First-principles data

tetragonal CoNiPt2 (space group No. 123) by r2SCAN meta-GGA → net spin moment 1.0 μB per atom
cubic spinel zinc indate by the study of doping limits (r²SCAN, against HSE06's band edges) → p-type doping limit above the VBM 2.04 eV, n-type dopability limit below the conduction-band minimum (CBM) -0.90 eV